Calculated properties

Within hybrid DFT (HSE06), Y2AgZn4Ga3 in P-4m2 is found to have a calculated E_gap of 0.00 eV.
Within MACE-MPA-0 (machine-learned potential), tetragonal Ta7Ni in I4/mmm, no. 139 is found to have a formation energy from the elements of 0.01 eV/atom.